At the HISS level, the N dopant at the O site of amorphous In-Ga-O with cation ratio In:Ga = 3:1 (at an O site originally bonded to Ga at 2.01 Å, In at 2.07 Å, In at 2.08 Å, In at 2.28 Å) (remark: a learned potential made the glass; not checked against measurements, and a related check on crystals missed; a single hole may be bound too weakly; one site in one model) shows an effective U of the defect of -0.26 eV. At the r²SCAN level, oxygen vacancy (V_O) close to the interface between amorphous HfO₂ and amorphous InGaZnO₄ (2.4 Å into the amorphous InGaZnO4 from interface 1, at a site bonded to 1 Ga + 2 In + 1 Zn) (remark: one site in one model; includes a wider rearrangement of the stack; not converged with the cell's size; a lower structure may be missing; the same calculation in HSE06 missed its lab check) shows a Hubbard U of the defect level, U_eff, with q = +1 as the middle charge state of -1.01 eV. At the HISS level, nitrogen substituting for oxygen in amorphous Ga₂O₃ (at an O site originally bonded to Ga at 1.83 Å, Ga at 1.93 Å, Ga at 1.95 Å) (remark: a learned potential made the glass; not checked against measurements, and a related check on crystals missed; a single hole may be bound too weakly; one site in one model) shows an effective U of the defect of -0.18 eV. At the r²SCAN level, the N dopant at the O site of amorphous In-Ga-O with cation ratio In:Ga = 1:2 (at an O site originally bonded to Ga at 1.78 Å, In at 2.05 Å, In at 2.12 Å) (remark: a learned potential made the glass; not checked against measurements, and a related check on crystals missed; a single hole may be bound too weakly; one site in one model; includes a lasting rearrangement of the glass; the holes would rather be in the valence band) shows an effective U of the defect of 1.58 eV. At the HISS level, missing O atom near the interface of a Si₄O₅N₂ film on Si(001) (0.6 Å into the amorphous Si4O5N2 from interface 1, at a site bonded to 2 Si) (remark: one site in one model; the same calculation in HSE06 missed its lab check) shows a Hubbard U of the defect level, U_eff, with q = +1 as the middle charge state of -0.41 eV, a Hubbard U of the defect level, U_eff, with q = 0 as the middle charge state of 2.12 eV and a Hubbard U of the defect level, U_eff, with q = -1 as the middle charge state of 0.57 eV. At the HSE06 level, oxygen vacancy (V_O) close to the interface between amorphous Al₂O₃ and amorphous SiO₂ (5.9 Å into the amorphous SiO2 from interface 2, at a site bonded to 2 Si) (remark: one site in one model; not converged with the cell's size; this method missed its lab check) shows a Hubbard U of the defect level, U_eff, with q = +1 as the middle charge state of -2.17 eV. According to r²SCAN, an O-vacancy defect near the Hf₀.₅Zr₀.₅O₂(100) (orthorhombic)/Al₂O₃ (amorphous) interface (0.0 Å into the amorphous Al2O3 from interface 1, at a site bonded to 2 Al + 1 Hf + 1 Zr) (remark: one site in one model; the same calculation in HSE06 missed its lab check) has a Hubbard U of the defect level, U_eff, with q = 0 as the middle charge state of 0.76 eV. At the HISS level, O_i defect in amorphous In-Ga-Zn oxide, cation ratio In:Ga:Zn = 5:1:3 (at a site where it rests at charge 0 as a peroxide ion, with O bonded to Ga at 1.87 Å, In at 2.20 Å, and O bonded to Zn at 1.98 Å, Zn at 2.07 Å) (remark: a learned potential made the glass; not checked against measurements, and a related check on crystals missed; a single hole may be bound too weakly; one site in one model) shows an effective U of the defect of -0.74 eV. According to r²SCAN, the nitrogen-on-oxygen substitutional defect in amorphous indium-gallium-zinc oxide (In:Ga:Zn molar ratio of 2:3:1) (at an O site originally bonded to Ga at 1.95 Å, Ga at 2.12 Å, In at 2.13 Å, In at 2.30 Å) (remark: a learned potential made the glass; not checked against measurements, and a related check on crystals missed; a single hole may be bound too weakly; one site in one model) has an effective U of the defect of -0.31 eV. At the r²SCAN level, a near-interface carbon interstitial in SiO₂/4H-SiC(112̄0) (0.9 Å into the amorphous SiO2 from interface 1, bonded to 1 C + 1 O at charge +2, bonded to 1 O at charge -2) (remark: one site in one model; includes a wider rearrangement of the stack; the defect moves or rebonds away from this site; not converged with the cell's size; its depth differs with its charge; the same calculation in HSE06 missed its lab check) shows a Hubbard U of the defect level, U_eff, with q = 0 as the middle charge state of 3.53 eV and a Hubbard U of the defect level, U_eff, with q = -1 as the middle charge state of -0.96 eV. According to HSE06, near-interfacial H_i defect in an a-HfO₂/a-InGa₃Zn₂O₈ stack (0.6 Å into the amorphous InGa3Zn2O8 from interface 2, bonded to 1 O at charge +1, bonded to 1 Ga + 1 Hf at charge -1) (remark: one site in one model; this method missed its lab check) has a Hubbard U of the defect level, U_eff, with q = 0 as the middle charge state of -4.50 eV. According to TASK, interstitial H near the interface of amorphous HfO2 on amorphous In3GaZn2O8 (0.6 Å into the amorphous HfO2 from interface 1, bonded to 1 O at charge +1, bonded to 2 Hf + 1 Zn at charge -1) (remark: one site in one model; the same calculation in HSE06 missed its lab check) has a Hubbard U of the defect level, U_eff, with q = 0 as the middle charge state of -4.09 eV. At the HISS level, near-interfacial H_i defect in an a-HfO₂/a-InGaZn₄O₇ stack (6.4 Å into the amorphous InGaZn4O7 from interface 2, bonded to 1 O at charge +1, bonded to 1 Ga at charge -1) (remark: one site in one model; the same calculation in HSE06 missed its lab check) shows a Hubbard U of the defect level, U_eff, with q = 0 as the middle charge state of -4.02 eV. At the TASK level, a Si vacancy near the interface of Si3N4 on Si(001) (9.3 Å into the Si from interface 2, at a site bonded to 4 Si) (remark: one site in one model; a nearby site is lower; a lower state of another sort isn't counted; the same calculation in HSE06 missed its lab check) shows a Hubbard U of the defect level, U_eff, with q = +1 as the middle charge state of 0.03 eV. According to HISS, interstitial O in amorphous In-Ga-Zn oxide (In:Ga:Zn = 5:1:6) (at a site where it rests at charge 0 as a peroxide ion, with O bonded to Ga at 1.88 Å, Zn at 1.98 Å, and O bonded to Zn at 1.98 Å, Zn at 2.01 Å) (remark: a learned potential made the glass; not checked against measurements, and a related check on crystals missed; a single hole may be bound too weakly; one site in one model; includes a lasting rearrangement of the glass) has an effective U of the defect of -1.20 eV. At the r²SCAN level, a Ga vacancy near the interface of Al2O3 on GaN(0001) (0.8 Å into the GaN from interface 1, the Ga face, (0001), of GaN against Al2O3, at a site bonded to 3 N + 1 O) (remark: one site in one model; the defect moves or rebonds away from this site; includes a wider rearrangement of the stack; not converged with the cell's size; a broken-symmetry spin state; the same calculation in HSE06 missed its lab check) shows a Hubbard U of the defect level, U_eff, with q = +1 as the middle charge state of -0.39 eV and a Hubbard U of the defect level, U_eff, with q = 0 as the middle charge state of -0.50 eV.